First-principles data

At the r2SCAN+rVV10 level, a (101̄1) slab of B₆CeCs₂O₁₂ (R3̄) shows a surface energy of 0.37 J/m2.
According to PBE, a (311) slab of rocksalt CeTe has a surface energy of 0.72 J/m2.
According to r2SCAN+rVV10, a (131) slab of CrB-type SiYb has a surface energy of 1.32 J/m2.
At the r2SCAN+rVV10 level, a (100) slab of AlO₄Ta (I4₁md) shows a surface energy of 1.29 J/m2.
According to r2SCAN, the (13-41) surface of BaNi12B6 (R-3m) (no spin) has a surface energy of 2.03 J/m2.
At the r2SCAN level, the (0001) surface of AcPdP (P-6m2) shows a surface energy of 1.39 J/m2.
At the r2SCAN+rVV10 level, a (121) slab of Ag₄Sc (I4/m) shows a surface energy of 1.46 J/m2.
At the r2SCAN level, a (101̄2) slab of AlCaSi (P6₃/mmc) shows a surface energy of 0.77 J/m2.
At the r2SCAN+rVV10 level, a (103) slab of Ge₂Ni₂Th (I4/mmm) (nonmagnetic calculation) shows a surface energy of 1.44 J/m2.
According to r2SCAN, a (102̄) slab of CuPdPt (P2/m) has a surface energy of 1.65 J/m2.
According to PBE, a (110) slab of B2 HfRu (Pm3̄m) has a surface energy of 2.29 J/m2.
At the PBE level, the (20-21) surface of BaPt (P63/mmc) shows a surface energy of 0.63 J/m2.
According to r2SCAN+rVV10, a (101̄1) slab of H₆Ra₂Ru (P6₃mc) has a surface energy of 0.79 J/m2.
At the r2SCAN level, a (001) slab of Mo₂N₃ (C2/m) shows a surface energy of 2.41 J/m2.
At the r2SCAN+rVV10 level, a (100) slab of MoRu₂Zr (I4/mmm) shows a surface energy of 2.23 J/m2.
According to r2SCAN, the (110) surface of Fe2TiSi (Fm-3m) (no spin) has a surface energy of 3.03 J/m2.